vanadium tungsten niobium sulfide (VW2NbS8) [P3m1], +2.25% (0001) biaxial strain by PBE+D3(BJ) → maximum site-projected spin moment 0.815 μB, strain energy per atom 13.89 meV/atom, mean biaxial stress (tension positive) 5.629 GPa
lithium indium cobalt selenide (LiInCo4Se8) [F-43m] by HSE06 (remark: doubtful: the step to a band edge, which was taken from another method's bands, may not hold here) → computed electronic band gap 0.94 eV